amorphous InGaZnO4, Zn atom (bonded to 4 O; 2.44 Å from the defect) at interstitial H (charge -1; as a hydroxyl; nearest metals Zn at 2.4 Å, Ga at 2.5 Å, Ga at 2.7 Å, Zn at 2.9 Å and Zn at 2.9 Å) by HSE06 on r2SCAN geometries (remark: such values missed their lab check; a learned potential made the glass; it may ionize in a larger cell; metals trap two of the electrons, and in HSE06 such forms are almost never as stable as charge +1) -> nuclear quadrupole coupling constant C_Q of ⁶⁷Zn 13.9 MHz
pristine Cu(111), surface Cu atom (bonded to 9 Cu, and to Cl of the adsorbate; 0.1 Å above the adsorbate-free surface's top heavy atom) beside intact adsorbed HfCp2Cl2, adsorbed at an areal density of 1.14/nm² by r2SCAN on r2SCAN+rVV10 geometries -> ground-state Bader charge of Cu 0.11 e, Bader charge of Cu with the core hole (hole charge included) 0.60 e
amorphous HfO2 with 6.7 OH per nm², reaction [CH3S]* + Hf(NMe2)4 → NMe2* + [CH3S]Hf(NMe2)3 (Hf(NMe2)4 = tetrakis(dimethylamido)hafnium) at a full inhibitor layer of methanethiol (bound by MeSH + OH* → CH3S* + H2O; 3.3 per nm²), less one molecule per cell,, 1.19 nm² cell by optB88-vdW//r2SCAN+rVV10 (remark: not checked against measurements; from a constrained structure, not a true saddle; one patch of a glass that a learned potential made; the products lie above the transition state) -> apparent activation energy relative to the separated reactants -0.81 eV
a-Hf2Si2O5N2, reaction Hf-O + H2O → Hf-OH + H-O of one molecule with one Hf-O bond, attack on Hf bonded to 3 O and 2 N, at one 2.02 Å bond chosen for a low-energy TS, the leaving O linking 3 Hf with angles of 122° and 133° to that bond by r2SCAN+rVV10 (remark: barely checked against measurements; a learned potential made the glass; other bonds change too; probably about 0.2 eV too low, to judge by coupled cluster on molecules; the search is unsure in glasses with a metal; the attacked bond doesn't fully break) -> ETS (vs. free gas + empty glass) -0.99 eV, ETS − E(lowest state of the molecule beside the bond) 0.84 eV
zinc-blende SiGe [F-43m], Ge vacancy defect next to a Si vacancy defect, an ordered alloy, charge -3, spin 1/2, about C1 symmetry, nucleus: Si with 4 Ge at 2.41 to 2.45 Å, 5.57 Å from the atom with the most spin by HSE06 hybrid DFT (remark: sensitive to the k-mesh; rough, as it's sensitive to the k-mesh; the isotropic part lacks core polarization) -> smallest-magnitude principal value of the ²⁹Si hyperfine tensor -27.6 MHz, ²⁹Si A-tensor principal component of second-largest magnitude -28.2 MHz, largest-magnitude principal component of A(²⁹Si) -40.3 MHz
Au(111) with 7.7 F per nm² on its terrace, etch step *AuF2 + *F → AuF3(g) (the Au is an adatom, and takes F from the terrace), 1.16 nm² cell by r2SCAN+rVV10 -> zero-point contribution to ΔE_rxn to the separated products -0.01 eV
scission of CH3NH* into CH3N* and H* on γ-TiAl(110) terminated by Al by optB88-vdW//rev-vdW-DF2 (remark: the same calculation in rev-vdW-DF2 missed its lab check) -> forward barrier Ea,fwd, referenced to the adsorbed reactant 0.84 eV
Li adatom on free-standing monolayer 2H-MoS2 by HSE06 hybrid DFT -> thermodynamically stable charge state with the Fermi level at mid-gap 1 e, upper limit of the stable charge-state range 1 e, stable charge state, min. 0.00 e
two-atom system of uncharged Na and Sr in free space, lowest electronic state found, interaction energy divided by the bare nuclear Coulomb repulsion by scalar-relativistic r2SCAN (remark: not checked against measurements) -> screening function at an interatomic distance of 0.5 Å 0.0732, screening function at an interatomic distance of 0.6 Å 0.0509, screening function at an interatomic distance of 0.7 Å 0.0348, screening function at an interatomic distance of 0.8 Å 0.0246, screening function at an interatomic distance of 0.9 Å 0.0181, screening function at an interatomic distance of 1 Å 0.0138
gas-phase reaction YPh3 → YPh2 + Ph by PBE0-D3(BJ) -> reactant Y-C distance to the leaving group 2.310 Å, total bond order to the leaving ligand (Wiberg-Mayer analysis) 0.72, reciprocal of the compliance constant of the bond that breaks 166 N/m, Bader charge of the leaving ligand in the reactant -0.68 e, bond snapping energy (electronic, unrelaxed fragments) 353 kJ/mol
bare Pt(111) surface, reaction [C2H5O]* + Ru(tmm)(CO)3 → [C2H5O]Ru(tmm)(CO)2* + CO (Ru(tmm)(CO)3 = tricarbonyl(trimethylenemethane)ruthenium) at a full inhibitor layer of ethanol (bound by EtOH → C2H5O* + ½ H2; 4.2 per nm²), less one molecule per cell,, 1.67 nm² surface unit cell by r2SCAN+rVV10 -> reacting Ru···O separation at the transition state 2.29 Å, reacting Ru···C separation at the transition state 2.83 Å
P21/c monoclinic phase of Hf0.5Zr0.5O2 with Sr dopants at 3.12% of cation sites and charge-neutralizing O vacancies at 1.56% of sites, epitaxially strained to the (001) plane of the polar phase at +2% biaxial strain, in its own lowest-energy orientation, single Zr16Hf15SrO63 SQS by GGA-PBEsol (remark: not checked against measurements) -> average clamped static dielectric constant 19.5, static permittivity normal to the film at fixed strain, with its long axis in the film's plane and its twofold axis in the film's plane 22.0, orientationally averaged ε∞ 5.05, lowest principal clamped static permittivity ε^S 16.5, intermediate principal static dielectric constant at constant strain 19.9, largest principal static εr at constant strain 22.0
monoclinic (P21/c) HfO2 with In on 12.5% of the cation sites and compensating vacancies on 3.12% of the O sites, stress-free, one quasi-random Hf28In4O62 cell by r2SCAN+rVV10 -> average effective coordination number of In 6.0, d_mean(In), bond length 2.167 Å, average effective coordination number of Hf 6.6, d_mean(Hf), bond length 2.120 Å, average effective coordination number of O 3.4, d_mean(O), bond length 2.126 Å
cleavage of the GeI3–I bond in gas-phase GeI4 by CCSD(T)//ωB97X-D3(BJ) (remark: not checked against measurements) -> ΔE_diss(0 K) 2.26 eV
gaseous ZrCl3(NHEt) by PBE0-D3(BJ) -> shortest Zr-Cl distance, centre to ligand 2.337 Å, d_max(Zr-Cl), center to ligand 2.350 Å, central-atom-to-ligand Zr-N distance 1.974 Å, IAO partial charge of the central Zr atom 1.32 e, QTAIM charge on the central Zr 2.38 e
gas-phase dissociative ionization e⁻ + Mg(OH)(OEt) → Mg(OH)⁺ + OEt + 2 e⁻ by PBE0-D3(BJ)//ωB97X-D3(BJ) (remark: not checked against measurements; a structure keeps a stray imaginary mode) -> thermochemical threshold at 0 K 11.28 eV
RhSi [P213], free-standing 0.44 nm diameter [110] nanowire, 8 atoms per repeat, as Rh4Si4 by RPBE on rescaled r2SCAN geometries (remark: this method missed its lab check on elements' work functions; partly reconstructed from the ideal cut) -> workfunction ϕ 4.11 eV
polar orthorhombic (Pca21) HfO2 with Sr on 3.12% of the cation sites and compensating vacancies on 1.56% of the O sites, (111) film at +1% biaxial strain, one quasi-random Hf31SrO63 cell, uniform polarization reversal through the tetragonal structure by HSE06 on r2SCAN+rVV10 geometries (remark: not checked against measurements; the tetragonal structure is distorted) -> energy barrier for polarization reversal 60.1 meV per formula unit
gas-phase reaction PMe2Cl → PMe2 + Cl by a collision-limit estimate on ωB97M(2)//PBE0-D3(BJ) (remark: not checked against measurements) -> log10 of an upper bound on the high-pressure rate constant in s⁻¹ at 200 °C -22.4, log10 of an upper bound on the high-pressure rate constant in s⁻¹ at 300 °C -15.6, log10 of an upper bound on the high-pressure rate constant in s⁻¹ at 400 °C -10.8
GaAs(110) clean surface, reaction Ga(CH3)3(g) → Ga(CH3)2* + CH3* (dissociative adsorption; Ga(CH3)2 goes to the As atom and CH3 to the Ga atom) at two top atoms that surface each other across a trough (bare Ga and bare As), surface cell area 1.35 nm² by rev-vdW-DF2//r2SCAN+rVV10 (remark: not checked against measurements) -> overall reaction energy, from the separated reactants to the product -0.87 eV
MoF on C/Mo(110) at an C precoverage of 8.9 atoms/nm², 1.12 nm² surface supercell by rev-vdW-DF2 (remark: the surface itself rearranges; the layer rearranges into a higher form than its reference, and a lower one may exist; the layer has a lower arrangement that the search missed; may include a further rebuilding of the surface) -> q_Bader(ads) 0.57 e, adsorption-induced work function shift Δφ 0.29 eV, harmonic ν_max of the adsorbate 635 cm⁻¹
gas-phase fragmentation of Ni(PH3) into atomic nickel and PH3 by B2GP-PLYP-D3(BJ)//ωB97X-D3(BJ) (remark: not checked against measurements; the double hybrid and the other functionals disagree) -> ΔE_diss(0 K) 2.03 eV
first transition state in the aqueous cleavage of the Si-O bond of Si(OH)3-OH by HF with H3PO4, 3 further explicit waters, etchant at 1 mol/L, its parts already together, associative path; at this point: Si-F forms and H transfer by ωB97M-V/SMD//B3LYP-D4 -> bond order (Wiberg) of the Si–O linkage to the departing fragment 0.74, intrinsic atomic orbital (IAO) charge on the Si center 1.92 e, IAO charge on the leaving O -0.91 e, Si-F WBO (bond being formed) 0.21
α-cristobalite SiO2(101) with 4.9 Si-H per nm², etch step (*O)3SiH + HF(g) + NH3(g) → (*O)2SiHF + *OH + NH3(g) (HF breaking the Si-O back bond, with NH3 as the proton's relay), 1.63 nm² supercell by r2SCAN+rVV10 (remark: the saddle covers only a later part of the step) -> calculated thin-slab band gap including surface states at the transition state 6.00 eV